Calculated properties

According to PBEsol, the (010) surface plane of Pb3MgS3Se in Cm, No. 8 (6.1 Å film) has a surface energy of 0.60 J/m².
According to rev-vdW-DF2+U, the (010) surface of BeZnS2 in Pmn21 (14.5 Å film) (remark: doubtful: it includes the strain energy of another functional's geometry) has a surface energy of 0.74 J/m².
At the r²SCAN+D3(BJ)-ATM level, the (010) surface plane of orthorhombic GaAgS2 (11.9 Å film) shows a surface energy of 0.53 J/m².
At the PET-OMAD-S (machine-learned potential) level, the (100) surface plane of YTe2 in P4/nmm, No. 129 (19.7 Å film) shows a surface energy of 0.46 J/m².
According to PET-OMAD-S (machine-learned potential), the (101) surface plane of AlTi5Sb2 in I4/mcm, No. 140 (6.9 Å film) has a surface energy of 1.68 J/m².
At the SG4 level, the (110) surface plane of Zn5Cu4Ag in P4/mmm, No. 123 (6.0 Å film) (remark: doubtful: it includes the strain energy of another functional's geometry) shows a surface energy of 1.43 J/m².
According to PBEsol, the (100) surface plane of Ir8Hf in I4/mmm, No. 139 (8.2 Å film) has a surface energy of 3.30 J/m².
According to vdW-DF3-opt2, the (001) surface plane of A15 Cr (10.7 Å film) (remark: doubtful: it includes the strain energy of another functional's geometry) has a surface energy of 3.81 J/m². As measured, Cr (bcc, Im-3m) has a mean surface energy of 2.2 J/m².
According to r2SCAN, the (11-20) surface plane of Ge9C in R3m, No. 160 (5.8 Å film) has a surface energy of 0.82 J/m².
According to PBEsol, the (11-20) surface plane of Al2PtCa in R3m, No. 160 (4.3 Å film) has a surface energy of 1.19 J/m².
At the SevenNet-l3i5 (machine-learned potential) level, the (010) surface of Cr5MnRh6 in Cmmm (11.3 Å film) (remark: not the ground state) shows a surface energy of 1.94 J/m².
According to r2SCAN, the (110) surface plane of Pd2ZrHf3 in P4mm, No. 99 (9.3 Å film) has a surface energy of 1.92 J/m².
At the vdW-DF-cx level, the (111) surface plane of MnSb2 in Pa-3, No. 205 (7.5 Å film) (remark: doubtful: it includes the strain energy of another functional's geometry) shows a surface energy of 0.90 J/m².
At the PBEsol level, the (100) surface plane of Ni3V in Pmmn, No. 59 (8.1 Å film) shows a surface energy of 2.57 J/m².
According to PBEsol, the (101) surface plane of CoW2 in I4/mcm, No. 140 (7.4 Å film) has a surface energy of 3.72 J/m².
At the PET-OMat-S (machine-learned potential) level, the (100) surface plane of AuKO2 in Cmcm, No. 63 (8.7 Å film) shows a surface energy of 0.18 J/m².
According to r2SCAN, the (010) surface plane of AcCN2F in P2_1/m, No. 11 (6.2 Å film) has a surface energy of 0.78 J/m².
At the PBEsol level, the (001) surface plane of KHSeO3 in P-1, No. 2 (11.7 Å film) shows a surface energy of 0.10 J/m².
According to r²SCAN+D3(BJ), the (101) surface plane of ZnLaPO in P4/nmm, No. 129 (7.3 Å film) (remark: doubtful: it includes the strain energy of another functional's geometry) has a surface energy of 1.08 J/m².
At the PBEsol level, the (100) surface of La3Pt3Ni in Imm2 (6.0 Å film) shows a surface energy of 1.32 J/m².
At the MACE-MPA-0 (machine-learned potential) level, the (101) surface plane of Mn5VNb4 in P4/mmm, No. 123 (8.8 Å film) shows a surface energy of 2.55 J/m².
At the rev-vdW-DF2 level, the (100) surface plane of CuBaSi in P4/nmm, No. 129 (4.2 Å film) (remark: doubtful: it includes the strain energy of another functional's geometry) shows a surface energy of 0.80 J/m².
According to r2SCAN, the (11-20) surface plane of HgSbAs in P3m1, No. 156 (9.9 Å film) has a surface energy of 0.17 J/m².
According to r2SCAN, the (100) surface of Sr2IrO3 in Immm (7.3 Å film) has a surface energy of 1.23 J/m².